Calculated properties

* Ta₂MoSi₂ [P4/mbm, No. 127]: r2SCAN meta-GGA reflectance at 450 nm 48 %, reflectance at 550 nm 50 %, reflectance at 633 nm 53 %, reflectance at 650 nm 53 %
* rock-salt SnSb [Fm-3m]: r2SCAN+rVV10 reflectance at 450 nm 85 %, reflectance at 550 nm 84 %, reflectance at 633 nm 83 %, reflectance at 650 nm 83 %